Calculated properties

compound & system & functional & remark & ¹⁷O quadrupole coupling constant (C_Q) [MHz] \\
\hline
non-crystalline In–Ga–Zn oxide with [In]:[Ga]:[Zn] = 4:2:3 & O atom (bonded to 3 In and 1 Zn at 2.04 to 2.20 Å), defect-free, quenched sample 1 & HSE06 on r2SCAN geometries & such values missed their lab check; a learned potential made the glass; the sign means little, as η is near 1 & 2.45 \\
amorphous InGaZnO4 generated with a cooling rate of 3 K/ps & O atom (bonded to 1 In, 1 Ga and 2 Zn; 3.37 Å from the defect) at an O vacancy (charge 0; the missing O was bonded to 1 In, 1 Ga and 2 Zn; nearest metals Zn at 1.7 Å, Ga at 1.8 Å, Zn at 2.3 Å, In at 2.4 Å and Zn at 2.9 Å) & LAK on r2SCAN geometries & such values missed their lab check; a learned potential made the glass & 1.70 \\